DFT results

compound & symmetry & system & theory & remark & result \\
\hline
Mn$_6$O & P$\bar{3}$1m & - & DFT-PBE & - & density of states N(E) averaged over approximately E$_F$ ± 0.2 eV 1.128 states/eV per atom \\
Zr$_2$HfSiN$_4$ & Pmm2 & - & DFT-HSE06 & - & theoretical electronic band gap 0.00 eV \\
In$_2$Ag$_9$Au & P4/mmm & - & MACE-MPA-0 (machine-learned potential) & - & elastic stiffness constant C$_{44}$ 32.43 GPa; Poisson's ratio ν$_H$ in the Hill approximation 0.374; longitudinal wave velocity of the polycrystalline aggregate 3.186 km/s; speed of sound (shear waves, polycrystal) 1.429 km/s; elastic-constant Debye temperature T$_D$ 181.0 K \\
Ti$_2$Si$_3$C$_5$ & P3m1 & at 10 GPa & DFT-PBEsol & without LO-TO splitting & ω$_{max}$(Γ) 896 cm-1 \\